First-principles data

Within r2SCAN, an O atom (bonded to 2 Ga and 1 Zn; 2.85 Å from the defect) at an O vacancy holding one H (charge -1; as H on metal; the missing O was bonded to 2 Ga and 1 Zn; nearest metals Ga at 2.0 Å, Ga at 2.2 Å, In at 2.6 Å, Zn at 2.6 Å and Ga at 3.3 Å) in low-density a-InGaZnO4 model with ρ = 5.24 g·cm⁻³ (remark: such values missed their lab check; a learned potential made the glass; it may ionize in a larger cell; metals trap two of the electrons, and in HSE06 such forms are almost never as stable as charge +1) is found to have a ¹⁷O QCC (C_Q) of -4.79 MHz and an electric field gradient asymmetry parameter of 0.76.

N_ad on the (111) face of Rh (N coverage 1.8 atoms/nm², lowest-energy site) was studied in RPBE on rescaled rev-vdW-DF2 geometries (remark: the same calculation in rev-vdW-DF2 missed its lab check on pure metals), where its nitrogen adsorption energy ΔE_ads referenced to NH3(g) − 3/2 H2(g) (negative values are exothermic) equals 0.68 eV.

Within r2SCAN ΔSCF, the O atom (of those within 4 Å) whose 1s level changes most at an O vacancy (charge +2) in amorphous In-Ga-Zn oxide (In:Ga:Zn = 1:3:2) (remark: not checked against measurements; a learned potential made the glass; without the cell's charged background, about 0.2 eV higher per unit of positive charge; some sites include a lasting rearrangement of the glass) is found to have an average O 1s chemical shift for oxygen bonded to 1 In, 2 Ga and 1 Zn (3 sites, relative to the mean oxygen binding energy in the defect-free film) of 0.78 eV.

Within PBE0-D3(BJ), gaseous VCl is found to have a V-Cl bond distance, center to ligand of 2.205 Å, a q(V) of the central atom, IAO of 0.55 e and a net Bader charge on the V center of 0.69 e.

Within ωB97M-V//ωB97X-D3(BJ), gaseous FeCl(CO)4⁺ (cation of: tetracarbonylchloroiron) (remark: a ground state's spin is unsure) is found to have a 2S+1 (ground state) of 1.

Within LAK on r2SCAN geometries, a Ga atom (bonded to 4 O; 2.23 Å from the defect) at an O vacancy (charge +2; the missing O was bonded to 1 In and 2 Ga; nearest metals Ga at 2.1 Å, In at 2.1 Å, Ga at 2.2 Å, Ga at 2.6 Å and Ga at 3.4 Å) in a-InGaO (In:Ga = 1:2) (remark: such values missed their lab check; a learned potential made the glass; includes a lasting rearrangement of the glass) is found to have a ⁷¹Ga C_Q of 26.6 MHz.

Within r2SCAN+rVV10, tBuCOOH adsorbed on dried amorphous SiO2, with strained, exposed Si and 1.4 free OH per nm² (molecularly adsorbed at 0.69 per nm²) (remark: one small patch, and a learned potential made the glass; the surface is metastable, as it has a lower form; at best metastable, as a reacted form is lower in r2SCAN+rVV10) is found to have a surface deformation energy of 1.24 eV, an adsorbate deformation energy of 0.47 eV, an interaction energy of the strained adsorbate and surface in the distortion/interaction analysis of -3.47 eV and a nonlocal dispersion contribution to the adsorption energy of -0.34 eV.

An ordered monolayer of the thiol C8H18S (R-SH → RS* + H*, R = octyl, H* on a surface anion) on bare rutile SnO2(110) (2.33 molecules/nm², 1 per cell) was studied in rev-vdW-DF2 (remark: not checked against measurements; sensitive to the slab's thickness), where its per-molecule reaction energy ΔE_r (from the uncoated surface and gaseous reactant, ΔE_r < 0 favorable) equals -2.54 eV and its SAM formation energy per area vs the unfunctionalized surface and gas-phase precursor (favorable when negative) equals -5.9 eV/nm².

The reaction MoCl5 → MoCl5* (between the inhibitors) at a full inhibitor layer of ethanol (bound by EtOH → C2H5O* + ½ H2; 6.7 per nm²) on clean W(110) surface (1.48 nm² supercell, gas pressure 10 Pa) was studied in transition-state theory on rev-vdW-DF2//r2SCAN+rVV10 (remark: not checked against measurements; each molecule is taken to wait as the bound ion; from a constrained structure, not a true saddle; the adsorbed precursor is ionized, so this holds only at about one per cell; the inhibitors move aside, over an unknown barrier; the product can fall back, so it assumes a further step that takes 1 s; the top may be a constrained point on the way into the layer; with estimated vibrations), where its log10 of the site-normalized net reaction rate in s⁻¹ at 250 °C, with competing channels neglected equals -6.4, its log10 of the site-normalized net reaction rate in s⁻¹ at 400 °C, with competing channels neglected equals -6.2 and its log10 of the site-normalized net reaction rate in s⁻¹ at 550 °C, with competing channels neglected equals -7.7.

Within ωB97M-V//ωB97X-D3(BJ), electron-induced dipolar dissociation (DD) of an isolated N(OH) molecule into N⁺ and [OH]⁻ (remark: not checked against measurements) is found to have a thermodynamic threshold (T = 0 K) of 15.96 eV.

Within ωB97M-V//ωB97X-D3(BJ), the vapor-phase conversion of WF6 and Zn(C2H5)2 into W(C2H5)F5 and Zn(C2H5)F by exchange of ligands is found to have a transmission coefficient κ (Eckart tunneling, highest TS, 100 °C) of 1, a transmission coefficient κ (Eckart tunneling, highest TS, 200 °C) of 1, a transmission coefficient κ (Eckart tunneling, highest TS, 300 °C) of 1 and a transmission coefficient κ (Eckart tunneling, highest TS, 400 °C) of 1.

Within PBE0-D3(BJ)//ωB97X-D3(BJ), ion-pair production in the gas phase (e + NCl2Br → NClBr⁺ + Cl⁻ + e) (remark: not checked against measurements) is found to have a thermodynamic threshold (T = 0 K) of 7.77 eV.

a V_O filled by one H in amorphous Ga-Zn-O, Ga:Zn = 1:2 (Fermi level at the CBM, ½O2 and ½H2 as reference states, averaged over 4 sites with 2 Ga and 1 Zn as nearest neighbors) was studied in HSE06 (remark: a learned potential made the glass; not checked against measurements; some of its traps are shallow in r2SCAN, and may ionise in a larger cell), where its formation energy in charge state -1 equals 4.67 eV.

Within rev-vdW-DF2, CHOH on the silicon-terminated PtSi(011) surface, Miller index referred to axes b < a < c is found to have a shortest interfacial C–Si bond, adsorbate C to surface Si of 1.83 Å, a d(C–H) in the adsorbate of 1.10 Å, a d(C–O) in the adsorbate of 1.33 Å and a d(O–H) in the adsorbate of 0.99 Å.

Within non-spin-polarized r2SCAN+rVV10//rev-vdW-DF2 in VASP, the reaction HCl* → Cl* + H* on MnP-type RhSi(011) (remark: the same calculation in rev-vdW-DF2 missed its lab check; these minima needn't be the lowest) is found to have a forward activation energy from the local minimum immediately preceding the transition state of 0.115 eV and a reverse E_a from the product-side minimum next to the TS of 1.557 eV.

the vapor-phase elimination of atomic Br from SiHF2Br to give SiHF2 was studied in B2GP-PLYP-D3(BJ)//ωB97X-D3(BJ) (remark: not checked against measurements), where its ΔE_diss(0 K) equals 4.16 eV.

The V_Zn–H_i complex in wurtzite ZnO (charge +1, spin 1, about Cs symmetry, nucleus: O with 3 Zn at 1.93 Å and 1 H at 2.20 Å, 3.34 Å from the atom with the most spin) was studied in HSE06, where its PAW-sphere p spin population of the atom equals 0.055 electrons.

Within transition-state theory on rev-vdW-DF2//r2SCAN+rVV10 (no better than guessing on published processes), the initial uptake of bis(ethylcyclopentadienyl)ruthenium after the inhibitor acetic acid (100 Pa; a layer with a one-molecule gap in each cell wherever it stays, which leaves SiOCH with none) on bare Ru(0001) against SiOCH (modelled by methylated amorphous SiO2 with 2.8 Si-CH3 and 1.4 OH per nm²) (precursor pressure of 10 Pa) (remark: this method missed its lab check on sticking probabilities; first steps on ideal surfaces, not a film's selectivity; one patch of a glass that a learned potential made; the slab may have a lower form; this approach missed its lab check on selectivity; uptake on Ru(0001) is rough; uptake on SiOCH may be too high) is found to have a log10 of the uptake selectivity for Ru(0001) over SiOCH (ratio of rates) at 250 °C of 7.1 and a log10 of the uptake selectivity for Ru(0001) over SiOCH (ratio of rates) at 350 °C of 5.2.

CH3C(CH)NC(CH3)O adsorbed on Cu(111) was studied in optB88-vdW//rev-vdW-DF2 (remark: the same calculation in rev-vdW-DF2 missed its lab check), where its ΔE_f [CH4(g)/NH3(g)/H2O(g)/H2(g) reference] equals 5.37 eV.

Within B2GP-PLYP-D3(BJ)//ωB97X-D3(BJ), ion-pair production in the gas phase (e + PbF3 → PbF2⁺ + F⁻ + e) (remark: not checked against measurements) is found to have a thermodynamic threshold (T = 0 K) of 9.48 eV.

An O atom (neighbours Ga at 1.89 Å (which has 4 O), Ga at 1.91 Å (4 O), Ga at 1.96 Å (4 O); 1.65 Å from the defect) at an O vacancy (charge +1; the missing O was bonded to 3 Ga; nearest metals Ga at 1.6 Å, Ga at 1.8 Å, Ga at 1.9 Å, Ga at 3.3 Å and Zn at 3.5 Å) in a-GaZnO (Ga:Zn = 2:1) was studied in LAK on r2SCAN geometries (remark: not checked against measurements; a learned potential made the glass; it may ionize in a larger cell; this form is never the stable one in HSE06), where its A_iso(¹⁷O) equals -145 MHz, its oxygen-17 principal hyperfine parameter A of smallest magnitude equals -136 MHz, its intermediate-magnitude principal value of the ¹⁷O hyperfine tensor equals -137 MHz and its ¹⁷O hyperfine tensor eigenvalue of greatest magnitude equals -163 MHz.

The reaction SiH3CH3(g) → SiH2CH3* + H* (dissociative adsorption) at the two atoms of one dimer (bare Ge and bare Ge) on otherwise Cl-covered Ge(001)-2×1 (2.56 nm² cell) was studied in r2SCAN+rVV10, where its Si-Ge bond length of the newly formed bond in the product equals 2.40 Å and its H-Ge bond length of the newly formed bond in the product equals 1.53 Å.

the vapor-phase elimination of atomic H from SiHCl2I to give SiCl2I was studied in ωB97M-V//ωB97X-D3(BJ) (remark: not checked against measurements), where its ΔE_diss(0 K) equals 3.78 eV.

Within r2SCAN+rVV10, Ca-substituted polar orthorhombic Hf0.5Zr0.5O2 with Ca on 3.12% of cation sites and 1.56% of the O sites vacant to compensate it ((001)-oriented film at 0% biaxial strain, single Zr16Hf15CaO63 special quasirandom structure) is found to have an effective number of nearest neighbors of Ca of 6.0, an average first-shell bond length of Ca of 2.298 Å, an effective number of nearest neighbors of Hf of 6.7, an average first-shell bond length of Hf of 2.129 Å, an effective number of nearest neighbors of Zr of 6.6 and an average first-shell bond length of Zr of 2.143 Å.

Within ωB97M-V//r2SCAN+rVV10, the reaction Y* + Hhfac(g) → Y(hfac)* + H* (on O) at a top Y atom (originally bonded to 5 O) on bare bixbyite-type Y2O3(111) (lateral cell area of 1.94 nm²) (remark: not checked against measurements; a state may be metastable) is found to have a ΔE_rxn for the ligand-uptake step of -3.88 eV.

the gas-phase reaction As(NCO)3 → As(NCO)2 + NCO was studied in CCSD(T)//PBE0-D3(BJ) (remark: not checked against measurements), where its DH_298 (bond dissociation enthalpy) equals 316.1 kJ mol⁻¹.

Within PBEsol ΔSCF on r2SCAN+rVV10 geometries, a surface Mo atom (bonded to 10 Mo, and to Cl and Mo of the adsorbate; level with the adsorbate-free surface's top heavy atom; one of 2 alike) beside intact adsorbed MoCl5 on bare Mo(110) (coverage 0.89 per nm²) (remark: its lab check passed, but had no case like this; may be in another magnetic state; at best metastable, as a reacted form is lower) is found to have a Mo 3d5/2 core-level binding energy (CLBE, Fermi-level reference, aligned to one measured peak) of 227.64 eV and a Mo 3d5/2 binding energy shift relative to the substrate peak of -0.26 eV.

A Zn atom (bonded to 4 O; 3.86 Å from the defect) at an O vacancy holding one H (charge +1; as H on metal; the missing O was bonded to 3 In and 1 Zn; nearest metals In at 1.9 Å, Zn at 2.0 Å, In at 2.5 Å, In at 3.1 Å and Zn at 3.5 Å) in amorphous phase of In-Ga-Zn-O with 4:2:3 cation stoichiometry was studied in LAK on r2SCAN geometries (remark: such values missed their lab check; a learned potential made the glass), where its zinc-67 quadrupolar coupling C_Q equals 35.1 MHz.

A Ti atom (bonded to 1 O at 1.93 Å and 5 N at 2.06 to 2.26 Å; in the electrode's outer plane) in a stack of MIM structure with a monoclinic HfO2(010) dielectric, TiN(001) electrodes and 7.5 × 10¹⁴ cm⁻² of excess O was studied in LAK ΔSCF on r2SCAN geometries (remark: atoms' shifts narrowly missed their lab check; one small model of the interface), where its Ti 2p3/2 core-electron binding energy (CEBE) from the Fermi level, with one-line calibration to experiment equals 455.90 eV and its XPS binding-energy shift of Ti 2p referenced to the average line in the electrode's interior equals 0.87 eV.

A surface Co atom (bonded to 7 Si, and to Cl and Ti of the adsorbate; 0.4 Å below the adsorbate-free surface's top heavy atom) beside reacted TiCl4 (split into Cl3Ti (on Co and Si) and Cl (on Co and Si)) on CoSi2(111) (bare, Si-Co-Si termination) (adsorbate coverage of 0.91 per nm²) was studied in RPBE ΔSCF on r2SCAN+rVV10 geometries (remark: its lab check passed, but had no case like this; other products may be lower), where its Co 2p3/2 binding energy shift relative to the substrate peak equals -0.12 eV.

the reaction SiBr2Cl2* → SiBr2Cl* + Cl* on Si-terminated C49-TiSi2(021) (axes a < c < b) was studied in harmonic transition-state theory on optB88-vdW//rev-vdW-DF2 (remark: the same calculation in rev-vdW-DF2 missed its lab check on barriers), where its log10 of the rate constant of the forward reaction in s⁻¹ at 200 °C equals 6.7, its log10 of the rate constant of the forward reaction in s⁻¹ at 300 °C equals 7.7, its log10 of the rate constant of the forward reaction in s⁻¹ at 400 °C equals 8.4, its common logarithm of the rate constant of the back reaction in s⁻¹ per site, at 300 °C and unit coverages equals -2.6 and its log10 of the reactive sticking coefficient at 300 °C equals -5.1.

A Si atom (bonded to 4 F, and to O of the surface) of intact adsorbed SiF4 on F-terminated amorphous Al2O3 (7.2 F nm⁻²) (adsorbate coverage of 0.90 per nm²) was studied in HSE06 ΔSCF on r2SCAN+rVV10 geometries (remark: not checked against measurements; one small patch, and a learned potential made the glass; the surface is metastable, as it has a lower form; at best metastable, as a reacted form is lower; a bond of the surface opens), where its E_B(Si 2p3/2) − E_B(Si 2p3/2 of Si bonded to 4 F in gas-phase SiF4) equals -0.74 eV.